AgAsSe3F6 in C2/m | r2SCAN+rVV10 | formation energy: -1.6 eV atom⁻¹
VFeB in Pnma, #62 | r²SCAN | formation energy: -0.5 eV atom⁻¹
Ag11CrV12F72 in C2/m | r²SCAN | formation energy: -2.6 eV atom⁻¹
Ca3ZnAl4O10 in Pca2_1, #29 | r²SCAN | formation energy: -3.1 eV atom⁻¹
Mg15Ga in P-6m2, #187 | r²SCAN | formation energy: 0.0 eV atom⁻¹
Li3Zn3Ge6O16 in P2_1, #4 | r²SCAN | formation energy: -1.8 eV atom⁻¹
Ca3PdGe3 in C2/m, #12 | r2SCAN+rVV10 | formation energy: -0.8 eV atom⁻¹
SrSiN2 in P21/c | r²SCAN | formation energy: -1.4 eV atom⁻¹